DFT results

At the r²SCAN+rVV10 level, Bi3InS6 (P2_1/m) shows a shear modulus of elasticity of 23 GPa and a Young's modulus E of 60 GPa.
According to DFT (r2SCAN), LaB3N (I4/mmm) has a shear modulus of elasticity of 81 GPa and a Young's modulus E of 205 GPa.
At the DFT (r2SCAN) level, ZrTa2C3 (Fddd) shows a shear modulus of elasticity of 217 GPa and a Young's modulus E of 526 GPa.
According to DFT (r2SCAN), HfNi4Si2 (P4_2/mnm) has a shear modulus of elasticity of 90 GPa and a Young's modulus E of 235 GPa.